Within GGA-PBEsol, InAlSe2 [C2/c] is found to have a unit-cell parameter a of 10.09 Å, a unit-cell parameter b of 8.081 Å, a unit-cell parameter c of 6.175 Å, a calculated density of 4.973 g/cm³, a nearest-neighbor distance averaged over all atoms of 2.591 Å and an interaxial angle β in the conventional cell of 127.3 °.
Within PET-MAD-S 1.6 (machine-learned potential), NaBaTeF [P4/nmm] is found to have a ΔEf of -2.56 eV atom⁻¹.
BiTeF [P6_3mc] was studied in r²SCAN, where its ΔEf equals -1.20 eV atom⁻¹.
Within HLE17, KRhSe2 [P-3m1] is found to have an electron effective mass of 0.47 mₑ.
CdPbSe2 [C2/m] was studied in rev-vdW-DF2, where its ΔEf equals -0.53 eV atom⁻¹.
Na2CrSnI6 [R3] was studied in r²SCAN, where its magnetic moment equals 0.40 μB/atom.
SnPbSi2O8 [Cmm2] was studied in GGA-PBEsol, where its speed of sound (shear waves, polycrystal) equals 3.953 km/s and its Debye temperature from elastic wave velocities equals 603.1 K.
MgHgSe2 [P4/mmm] was studied in r²SCAN, where its calculated density equals 7.113 g/cm³, its nearest-neighbor distance averaged over all atoms equals 2.807 Å, its average distance from Mg to its 6 nearest neighbors equals 2.817 Å and its average distance from Hg to its 6 nearest neighbors equals 2.817 Å.